Computed values

Compound; System; Theory; Remark; Stable charge with the Fermi level at the VBM of β-Ga2O3 [e]; Stable charge with the Fermi level at the CBM of β-Ga2O3 [e]
Sn on Ga's site with added H near the interface of amorphous Al2O3 on β-Ga2O3(-201); 0.5 Å into the β-Ga2O3 from interface 1; DFT (r2SCAN); "one site in one model; shallow levels aren't counted; includes a wider rearrangement of the stack"; 2; 0.00